[r²SCAN+rVV10] trigonal ZrTe2(0001) on a marcasite-type NiSb2(010) substrate: work of separation = 0.39 J/m², shortest distance across = 3.05 Å, contact potential = 0.30 eV
[r²SCAN+rVV10] TiAl(101) on O-ended PdCoO2(0001) (remark: this method failed its lab check): work of separation = 4.60 J/m², work of adhesion (at most twice the metal's surface energy) = 4.09 J/m², contact angle = 0 degrees